Computed values

Crystal & Symmetry & Case & Method & Remark & Result \\
\hline
OH-terminated amorphous Al$_{2}$O$_{3}$ (7.2 OH nm⁻²) & - & surface O atom (bonded to H, and to Si of the adsorbate; donating an H bond to O; 0.9 Å below the adsorbate-free surface's top heavy atom) beside reacted SiCl2 (turned into Cl2HOSi (with OH from the slab, on Al)), coverage 0.90 per nm² & r2SCAN on r2SCAN+rVV10 geometries & one small patch, and a learned potential made the glass; the surface is metastable, as it has a lower form; other products may be lower & Bader charge of O (ground state) -1.48 e; Bader charge of O (with the core hole, counting its charge) -0.89 e \\
bare (0001) face of ruthenium & - & reaction Hf(NMe2)4 → C8H23HfN4* + H* (by C-H scission; Hf(NMe2)4 = tetrakis(dimethylamido)hafnium) at a full inhibitor layer of methanesulfonic acid (bound by MeSO3H → CH3SO3* + ½ H2; 5.7 per nm²), less one molecule per cell,, 1.57 nm² cell, gas at 10 Pa & transition-state theory on optB88-vdW//r2SCAN+rVV10 & not checked against measurements; a product has no bond to the surface, and might desorb; the inhibitors move aside, over an unknown barrier; with estimated vibrations & log10 of the reverse rate constant in s⁻¹ (250 °C) 4.4 \\
In-Ga-Zn oxide (amorphous, 2:3:1 metal atomic ratio) & - & In atom (bonded to 5 O; 3.44 Å from the defect) at an O vacancy holding two H (charge 0; as two H on metals; the missing O was bonded to 2 In, 1 Ga and 1 Zn; nearest metals In at 1.8 Å, Ga at 2.1 Å, Zn at 2.4 Å, In at 2.4 Å and In at 3.4 Å) & LAK on r2SCAN geometries & such values missed their lab check, which had only other elements; a learned potential made the glass & quadrupole coupling C_Q of ¹¹⁵In -155 MHz \\
antipolar Pbca HfO$_{2}$ (100) slab in vacuum (8 cation layers) & - & indexed on a 10.0 × 5.2 × 5.0 Å cell, bare & one-shot HSE06 on r2SCAN+rVV10 orbitals and geometries & this method missed its lab check; the k-mesh can miss a band edge & ionisation energy (from the bulk band edge, mean of both faces) 8.73 eV \\
isolated system of one neutral carbon atom and one neutral phosphorus atom & - & lowest electronic state found, relative to the separate atoms & scalar-relativistic CCSD(T) & not checked against measurements & interaction energy (1.3 Å apart) -2.329 eV; interaction energy (1.4 Å apart) -4.249 eV \\
bare (111) face of copper & - & reaction Hf(NMe2)4 → C8H23HfN4* + H* (by C-H scission; Hf(NMe2)4 = tetrakis(dimethylamido)hafnium) at a full inhibitor layer of CF3COOH (bound by CF3COOH → C2O2F3* + ½ H2; 6.1 per nm²), less one molecule per cell,, 1.48 nm² cell, gas at 10 Pa & transition-state theory on optB88-vdW//r2SCAN+rVV10 & not checked against measurements; with estimated vibrations & Arrhenius activation energy of the reaction from the adsorbed state (250 °C) 0.53 eV; log10 of the rate constant of the reaction from the adsorbed state in s⁻¹ (250 °C) 8.0; log10 of the reverse rate constant in s⁻¹ (250 °C) 3.8; log10 of the reaction probability per collision (250 °C) -2.2 \\
non-polar orthorhombic (Pbcn) Hf0.5Zr0.5O2 with Sn on 37.5% of the cation sites & - & stress-free, one quasi-random Sn12Hf10Zr10O64 cell & r2SCAN+rVV10 & not checked against measurements & shortest edge of the pseudocubic cell 4.888 Å; middle edge of the pseudocubic cell 5.203 Å; longest edge of the pseudocubic cell 5.696 Å \\
aqueous [Mn(C2H8N2)(H2O)4]²⁺ & - & octahedral, sextet, ligand bound by 2 amine N; ligand, in any protonation state: ethylenediamine & ωB97M-V/SMD//B3LYP-D4 with no outer waters & - & Wiberg bond order from Mn to the ligand's amine N 0.19; Wiberg bond order from Mn to water 0.14 \\
isolated system of one neutral tellurium atom and one neutral lead atom & - & lowest electronic state found, spin-unrestricted & scalar-relativistic r2SCAN & - & net number of unpaired spins (0.4 Å apart) 4; net number of unpaired spins (0.45 Å apart) 2; net number of unpaired spins (0.5 Å apart) 0.00; net number of unpaired spins (0.6 Å apart) 4; net number of unpaired spins (0.7 Å apart) 2; net number of unpaired spins (0.8 Å apart) 4 \\
an N vacancy near the interface of SiO2 on GaN(1-100) & - & 1.8 Å into the GaN from interface 2, at a site bonded to 4 Ga & TASK & one site in one model; one charge is only metastable; the defect moves or rebonds away from this site; the same calculation in HSE06 missed its lab check & transition level above valence band of GaN (+1/0) 3.87 eV; transition level above valence band of GaN (+1/-1) 3.28 eV \\
(10$\bar{1}$0) surface of AlN with one NH$_{2}$ group bonded to each outermost aluminum and one hydrogen atom to each outermost nitrogen & - & band of the antisymmetric N-H stretch of weakly hydrogen-bonded NH2 bonded to Al and Mo (one mode per cell) at the reacting site after the step N-H* + MoO2Cl2 → N-MoO2Cl* + HCl, 0.9 nm² cell & PBEsol & the product may have lower forms & harmonic wavenumber 3390 cm-1 \\
amorphous In$_{2}$O$_{3}$ & - & In atom (bonded to 5 O; to 6 O without the defect; 3.03 Å from the defect) at an O vacancy (charge +2; the missing O was bonded to 4 In; nearest metals In at 1.9 Å, In at 2.3 Å, In at 2.6 Å, In at 2.8 Å and In at 3.0 Å) & r2SCAN & such values missed their lab check, which had only other elements; a learned potential made the glass & quadrupole coupling C_Q of ¹¹⁵In 190 MHz; field-gradient asymmetry η 0.63 \\
an isolated pair of neutral Sr and Ru atoms & - & lowest electronic state found, head-on collision, by centre-of-mass energy & scalar-relativistic r2SCAN & not checked against measurements & distance of closest approach (at 1000 eV) 0.660 Å; distance of closest approach (at 3000 eV) 0.4697 Å \\
polar orthorhombic (Pca21) ZrO2 with Y on 6.25% of the cation sites and compensating vacancies on 1.56% of the O sites, with the dopants filling adjacent cation planes in turn, normal to the polar phase's c axis & - & stress-free, Zr30Y2O63 cell, single domain, axis 1 the long one and 3 along the polarization as counted from fluorite & r2SCAN+rVV10 & not checked against measurements & elastic constant C44 75 GPa; elastic constant C55 72 GPa; elastic constant C66 104 GPa \\
tetragonal (P4mm) BaTiO$_{3}$(001) sandwiched between short-circuited Pt(001) electrodes & - & 17 cation planes thick, ending in TiO2, at -1% biaxial strain, fcc Pt strained to fit the film, abrupt single-domain model, planes counted from the interface that the polarization points away from & r2SCAN+rVV10 & not checked against measurements & density of states at the Fermi level in cation plane 13 0.10 per eV per cation; density of states at the Fermi level in cation plane 14 0.0022 per eV per cation; density of states at the Fermi level in cation plane 15 0.25 per eV per cation; density of states at the Fermi level in cation plane 16 0.015 per eV per cation; density of states at the Fermi level in cation plane 17 0.17 per eV per cation \\
WSi$_{2}$ (tungsten disilicide) & I4/mmm & freestanding [110]-oriented nanowire, 0.48 nm in diameter,, 6 atoms per repeat, as W2Si4, 300 K, current along the wire & RPBE on rescaled r2SCAN geometries & not checked against measurements; partly reconstructed from the ideal cut; run without spin, though it may be magnetic & ballistic conductance 2.24 G₀; ballistic conductance per cross-sectional area 0.958 ×10¹⁵ S/m²; ratio to the bulk's ballistic conductance per area 7.21; ratio to the bulk's conductivity (at the same constant relaxation time) 5.33 \\
gaseous Al(NH2) & - & name: amidoaluminium & ωB97M-V without VV10//ωB97X-D3(BJ) & not checked against measurements & mean static electronic polarizability 7.92 Å³ \\
isolated system of one neutral niobium atom and one neutral molybdenum atom & - & lowest electronic state found, classical scattering by the repulsive part of the potential, Nb striking Mo at rest, by laboratory energy & scalar-relativistic r2SCAN & not checked against measurements & nuclear stopping cross section (at 197 eV) 430 eV Å²; nuclear stopping cross section (at 590 eV) 877 eV Å²; nuclear stopping cross section (at 1968 eV) 1700 eV Å²; nuclear stopping cross section (at 5905 eV) 2670 eV Å² \\
near-surface O out-diffusion in Ir(111) & - & the most weakly bound atom of an adsorbed layer of 10.3 O atoms/nm² (6 per cell), with the others left on the surface, from its most stable site 2.15 to 4.3 Å deep to that up to 2.15 Å deep & rev-vdW-DF2 & not checked against measurements & overall barrier (without zero-point energy) 1.97 eV; zero-point correction to the barrier -0.05 eV; rate prefactor (300 °C) 1.1e+13 s⁻¹ \\
4H-silicon carbide & - & niobium at the carbon position, 4H polytype, quasi-cubic (k) C site, charge +1, Nb relaxed off the site & PBEsol & from a small supercell, whose images affect the defect strongly & on-site force constant of Nb (softest direction) 18.2 eV/Å²; on-site force constant of Nb (intermediate direction) 28.1 eV/Å²; on-site force constant of Nb (stiffest direction) 36.6 eV/Å² \\
non-crystalline SiO$_{2}$ with 1 mol of OH per 6 mol of Si (simulation cell Si$_{36}$O$_{75}$H$_{6}$) & - & reaction Si-OH + HF → Si-F + H2O of one molecule with one Si-OH bond, at one 1.62 Å bond picked for a low transition state, with the attacked Si bonded to 4 O, and the leaving O to 1 H and 1 Si at an angle of 118° to the bond & r2SCAN on r2SCAN+rVV10 geometries & not checked against measurements; the glass is a bond-switching model & energy of the molecule beside the bond before it reacts (relative to the free gas and the empty glass) -0.48 eV \\
Nb & Im-3m & free-standing 1.34 nm diameter [110] nanowire, 36 atoms per repeat & r2SCAN & not checked against measurements; magnetic here, unlike the bulk, perhaps spuriously & excess energy over the bulk crystal (0 K) 0.836 eV/atom; excess energy per nominal surface area (0 K) 2.45 J/m² \\
ring opening of adsorbed cyclo[CCH(O)CH$_{2}$CH$_{2}$CCHCHCH] to CCHCHCHCCH$_{2}$CH$_{2}$CHO* on Rh(111) & - & - & rev-vdW-DF2 & not checked against measurements & reaction energy (each species adsorbed separately) -0.06 eV \\
α-cristobalite SiO2(101) with 4.9 single silanols per nm² & - & band of the antisymmetric Si-O stretch of O bonded to two Si (one mode per cell) at the reacting site before the step O-SiH2I* + H2O → O-SiH2(OH)* + HI (earlier: SiH2I2 binds at O-H and loses I as HI), 1.6 nm² cell & PBEsol & such values missed their lab check in r2SCAN+rVV10 & harmonic wavenumber 1140 cm-1 \\